Computed values

| Formula | Space group | Case | Theory | Remark | Result |
|---|---|---|---|---|---|
| amorphous SiO2 with 4.1 OH/nm² | - | reaction O-H* + SiH3(NiPr2) → O-SiH3* + HNiPr2 (SiH3(NiPr2) = (diisopropylamino)silane), surface cell area 1.45 nm², p = 10 Pa | transition-state theory on ωB97M-V//r2SCAN+rVV10 | r2SCAN+rVV10 missed its lab check on sticking probabilities; one patch of a glass that a learned potential made; the reference surface relaxed to a lower form; the slab has a lower form | log10(net TOF / s⁻¹) at 150 °C, without competing reactions 4.3; log10(net TOF / s⁻¹) at 250 °C, without competing reactions 4.0; log10(net TOF / s⁻¹) at 350 °C, without competing reactions 3.1; log10(net TOF / s⁻¹) at 450 °C, without competing reactions 2.3 |
| Si(001)-(2×1)-H surface | - | reaction SiHCl(g) + H* → SiH2Cl* (insertion in a surface bond) at a surface Ge atom next to Ge, cell cross-section 2.36 nm² parallel to the surface | r2SCAN+rVV10 | - | zero-point energy correction to the activation energy from the adsorbed state -0.02 eV; change in the transition-state energy on including ZPE, versus separated reactants 0.04 eV; ZPE shift of the initial-state adsorption energy (before reaction) 0.06 eV; zero-point vibrational contribution to the energy of reaction, with the separated reactants as the zero of energy and the product as the final state 0.11 eV |
| gaseous CrO2Cl2⁺ | - | doublet, rearranged, cation of: dichlorodioxochromium | ωB97X-D3(BJ) | - | shortest Cr–O distance 1.498 angstrom; shortest Cr–Cl distance 2.047 angstrom |
| gas-phase reaction Zr(N(CH3)2)4 + Si(NH2)4 → Zr(NHSi(NH2)3)(N(CH3)2)3 + HN(CH3)2 | - | second reactant: a molecular model of an amino group; surface modeled: silicon nitride | PW6B95-D3(BJ)//ωB97X-D3(BJ) | not checked against measurements; the new group bends back onto the metal, which a surface may not allow | enthalpy of reaction at 298 K -42.0 kJ mol⁻¹ |
| bare (110) face of NiAl | - | MoCl5 adsorbed on a full inhibitor layer of aniline (bound by aniline → C6H6N* + ½ H2; 4.3 per nm²), less one molecule per cell,, cell footprint 0.92 nm² | transition-state theory on rev-vdW-DF2//r2SCAN+rVV10 | not checked against measurements; the inhibitors move aside, over an unknown barrier; with estimated vibrations | Arrhenius activation energy for molecular desorption (400 °C) 1.93 eV; log10 of the first-order rate constant for molecular desorption in s⁻¹ at 250 °C -0.9; log10 of the first-order rate constant for molecular desorption in s⁻¹ at 400 °C 3.3; log10 of the first-order rate constant for molecular desorption in s⁻¹ at 550 °C 5.9 |
| clean CoSi2(111) with the surface stacking sequence Si/Co/Si | - | C atom (in C5MoO5; bonded to O and Mo; one of 5 alike) of reacted Mo(CO)6 (split into C5MoO5 (on Co and Si) and CO (on Co)), adsorbed at a surface density of 0.91 × 10¹⁴ per cm² | r2SCAN ΔSCF on r2SCAN+rVV10 geometries | not checked against measurements; other products may be lower | C 1s core-level shift (work function of the adsorbate-free surface added) with respect to C bound to O and Mo in gaseous molybdenum hexacarbonyl -2.08 eV; initial-state part of the C 1s shift (relative to C bonded to O and Mo in gaseous hexacarbonylmolybdenum, after adding the adsorbate-free surface's work function) 0.27 eV; final-state (screening) part of the C 1s shift (relative to C bonded to O and Mo in gaseous hexacarbonylmolybdenum, after adding the adsorbate-free surface's work function) -2.35 eV |
| Hf0.5Zr0.5O2 in the antipolar Pbca phase with W substituting on 12.5% of cation sites and cation vacancies on 6.25% of cation sites compensating the charge | - | fully relaxed, single Zr14Hf12W4O64 SQS | DFT-PBEsol | not checked against measurements; the polar phase is strongly distorted | relative energy (polar Pca2_1 phase = 0) 3.8 meV per formula unit |
| In2O3 in the amorphous phase | - | In atom (bonded to 5 O; 3.50 Å from the defect) at interstitial H (charge -1; as H on metal; nearest metals In at 1.8 Å, In at 2.0 Å, In at 2.8 Å, In at 3.2 Å and In at 3.3 Å) | HSE06 on r2SCAN geometries | such values missed their lab check, which had only other elements; a learned potential made the glass; usually not the lowest form at this charge | ¹¹⁵In C_Q 279 MHz |
| Cl at the Σ7 (111) twist grain boundary in fcc Cu | - | 0.86 solute atoms per nm² | DFT-PBEsol | the same calculation in r2SCAN missed its lab check | strongest-binding-site segregation energy, relative to the most stable site in bulk Cu (negative if bound) -0.56 eV |
| δ-ZnCl2 cut to expose its (100) plane | - | reaction Zn* + 2 Cl* + N2H4(g) → Zn vacancy + ZnCl2(N2H4)(g) at a top Zn atom (originally bonded to 4 Cl), simulation cell with a 1.82 nm² cross-section parallel to the surface | r2SCAN+rVV10 | not checked against measurements | overall ΔE per removed atom 1.49 eV |
| cyclo[CH2CH2CH2CH2CHCH] surface species on molybdenum (111) | - | - | rev-vdW-DF2 | - | vibrational zero-point energy change accompanying adsorption -0.08 eV; net charge of the adsorbed species by Bader analysis -0.77 e; adsorbate-induced work function change, one adsorbate per 1.2 nm² -0.69 eV; maximum harmonic vibrational wavenumber of the adsorbate 2972 cm-1 |
| amorphous 2:1:1 indium-gallium-zinc oxide | - | O atom (bonded to 4 In; 3.54 Å from the defect) at an O vacancy holding one H (charge -1; as H on metal; the missing O was bonded to 1 In and 2 Ga; nearest metals Ga at 1.8 Å, In at 2.1 Å, Ga at 2.7 Å, In at 3.2 Å and Zn at 3.3 Å) | LAK on r2SCAN geometries | such values missed their lab check; a learned potential made the glass; it may ionize in a larger cell; metals trap two of the electrons, and in HSE06 such forms are almost never as stable as charge +1; includes a lasting rearrangement of the glass | NQCC C_Q for ¹⁷O -2.29 MHz |
| silicon dangling bond backed by one germanium, one oxygen and one silicon atom near the interface of HfO2/SiO2 on Si0.75Ge0.25(001) strained to the silicon lattice | - | 0.6 Å into the Si0.75Ge0.25 from interface 1, the upper (001) face of Si0.75Ge0.25 against SiO2, total charge 0, reaction: Si• + HF → Si-F + H | DFT-HSE06 | one path at one site in one model; the released atom ends up bonded, not free; an end point may not be fully relaxed; not checked against measurements | Ea,rev 1.80 eV |
| reaction Sc(CH3CH(CH2)CH3)Cp2* → ScCp2* + CH3CH(CH2)CH3* on Al/Sc-terminated Al3Sc(111) | - | - | rev-vdW-DF2 | - | Sc–C distance in the transition state, breaking bond 2.50 angstrom; imaginary frequency of the transition state (magnitude, rigid slab) 171 cm-1; Bader charge on the adsorbate in the transition state (net) -0.20 e; zero-point vibrational energy correction to the forward reaction barrier -0.07 eV |
| HfB12 (hafnium dodecaboride) | No. 225 | r2SCAN-relaxed structure | HSE06 + Boltzmann transport with a constant relaxation time | the same calculation in r2SCAN missed its lab check on Hall coefficients for a constant mean free path | ordinary RH (295 K, B → 0) -2.42 ×10⁻¹⁰ m³/C |
| polar orthorhombic (Pca21) ZrO2 with La on 3.12% of the cation sites and Nb on 3.12% of the cation sites | - | fully relaxed, single Zr30LaNbO64 SQS | DFT-HSE06 | - | εr^S (static, mean) 26.2; static relative permittivity εr along the long axis a at constant strain 21.7; εb at fixed strain (static) 28.4; static relative permittivity εr along the polar c-axis at constant strain 28.3 |
| an adatom of P on free-standing monolayer 2H-MoS2 | - | - | r2SCAN+rVV10 | the same atoms are lower as another defect; such values missed their lab check | (0/+) thermodynamic transition level above the valence band edge 0.33 eV; (0/+) thermodynamic transition level below the conduction band edge 1.44 eV; (+1/0) transition level referenced to vacuum -5.83 eV; (-/0) thermodynamic transition level above the valence band edge 1.65 eV; (-/0) thermodynamic transition level below the conduction band edge 0.12 eV; (0/-1) transition level referenced to vacuum -4.51 eV |
| H2* + F* → HF* + H* on Rh(111) | - | - | optB88-vdW//rev-vdW-DF2 | the same calculation in rev-vdW-DF2 missed its lab check | activation energy Ea (reference: reactants adsorbed separately) 0.19 eV |
| gas-phase electron-impact dissociative ionization e + V(OH)3 → V(OH)2⁺ + OH + 2e | - | - | CCSD(T)//ωB97X-D3(BJ) | not checked against measurements | 0 K thermochemical threshold energy 11.64 eV |
| dissociative (e,2e) reaction of gas-phase ScF leading to F⁺ and atomic Sc | - | - | CCSD(T)//ωB97X-D3(BJ) | not checked against measurements | 0 K thermochemical threshold energy 23.60 eV |
| Al7BN8 | No. 8 | hafnium atom occupying an aluminum lattice site, ordered alloy, Wyckoff position 4b, coordinated by 4 N at an average distance of 1.90 Å | DD-RSH-CAM | a lower state may be missing; this method missed its lab check | most positive thermodynamically stable charge state 1 e |
| low-density non-crystalline InGaZnO4 (mass density 5.53 g/cm³) | - | Zn atom (neighbours O at 1.93, 1.95 and 1.98 Å; H at 1.70 Å; nearest metal Ga at 3.07 Å; 1.7 Å from the defect) at an O vacancy holding two H (charge 0; as two H on metals; the missing O was bonded to 2 In and 1 Zn; nearest metals In at 2.0 Å, Zn at 2.1 Å, In at 2.1 Å, Zn at 3.6 Å and Zn at 3.6 Å) | LAK on r2SCAN geometries | such values missed their lab check; a learned potential made the glass | zinc-67 quadrupolar coupling C_Q -6.3 MHz; asymmetry parameter η of the electric field gradient tensor 0.88 |
| gaseous ReI(CO)5 | - | - | ωB97M-V//PBE0-D3(BJ) | - | multiplicity of the most stable spin state 1 |
| bare Co(0001) | - | surface Co atom (bonded to 9 Co, and to 2 Si of the adsorbate; 0.1 Å above the adsorbate-free surface's top heavy atom) beside reacted Si2Cl6 (split into Cl3Si2 (on Co) and 3 × Cl (on Co)), coverage 1.19 per nm² | r2SCAN ΔSCF on r2SCAN+rVV10 geometries | its lab check passed, but had no case like this; its calibration, in a metal, may not carry over; other products may be lower; about the mean of a spin-split line | Co 2p3/2 binding energy (referenced to the Fermi level, calibrated to one measured line) 778.38 eV |
| amorphous In-Ga-Zn oxide (In:Ga:Zn = 1:3:6) | - | O atom (bonded to 1 Ga and 3 Zn; 2.76 Å from the defect) at an O vacancy (charge +2; the missing O was bonded to 2 Ga and 2 Zn; nearest metals Zn at 2.4 Å, Ga at 2.4 Å, Zn at 2.5 Å, Ga at 3.0 Å and Zn at 3.1 Å) | DFT-r2SCAN | such values missed their lab check; a learned potential made the glass; the sign means little, as η is near 1 | NQCC C_Q for ¹⁷O -2.98 MHz; asymmetry parameter η of the electric field gradient tensor 0.92 |
| gaseous SnMe3(acac)⁺ | - | doublet, cation of: (acetylacetonato)trimethyltin | ωB97X-D3(BJ) | - | minimum Sn–C distance between central atom and ligand 2.095 angstrom; longest Sn–C distance from the central atom to a ligand 2.740 angstrom; minimum Sn–O distance between central atom and ligand 2.032 angstrom; longest Sn–O distance from the central atom to a ligand 2.062 angstrom; smallest C–Sn–C valence angle 86 deg; maximum bond angle θ(C-Sn-C) 136 deg |
| initially bare wurtzite ZnO(10-10), after adsorbing 8.9 HCl per nm² | - | 1.34 nm² cell | r2SCAN+rVV10 | a rebuilt layer, which a real surface needn't reach | initial mean Bader charge of surface Zn later bonded to 1 added Cl 1.24 e; q_Zn from Bader analysis, averaged over surface Zn with 1 bonded added Cl, after modification 1.29 e; average initial length of the Zn–O back bonds left unbroken by the modification, for surface Zn atoms that bond to 1 added Cl 1.888 angstrom; mean Zn–O back-bond length after modification, intact back bonds of surface Zn bonded to 1 added Cl 1.995 angstrom |
| bare GaAs(110) | - | band of the Hf-Cl stretch of Cl bonded to Hf (the lower in wavenumber of 2 such; 2 modes per cell) at the reacting site after the step HfCl4 → HfCl3* + Cl*, cell covering 1.4 square nanometres | rev-vdW-DF2 | not checked against measurements; the product may have lower forms | IR band intensity per simulation cell (electric field along the surface normal) 0.4 km/mol |
| gas-phase dissociative electron attachment e⁻ + Hf(NMe2)(OH)2 → Hf(OH)2 + NMe2⁻ | - | - | ωB97M-V//ωB97X-D3(BJ) | not checked against measurements | 0 K thermochemical threshold energy 3.18 eV |
| gas-phase dissociative electron attachment e⁻ + InBr3(SMe2) → InBr2(SMe2) + Br⁻ | - | - | B2GP-PLYP-D3(BJ)//ωB97X-D3(BJ) | not checked against measurements | 0 K thermochemical threshold energy 0.20 eV |
| near-interface oxygen vacancy in a-SiO2/a-InGaZnO4, structural model 2 | - | 5.4 Å into the amorphous SiO2 from interface 1, total charge 0, reaction: Si-Si + HCl → Si-Cl + H-Si | HISS | one path at one site in one model; may include a change elsewhere in the stack; not checked against measurements | EIS relative to neutral site + HCl(g) 0.05 eV; transition-state energy relative to the isolated neutral site and gas-phase HCl 1.92 eV; EFS relative to neutral site + HCl(g) 0.33 eV |
| layered hexagonal (held flat) AlN with In on 8.33% of the cation sites | - | clamped to the wurtzite phase's (0001) plane at +1% biaxial strain, one quasi-random Al44In4N48 cell | DFT-r2SCAN | not checked against measurements | cell parameter a 3.174 angstrom; c-axis length 4.480 angstrom |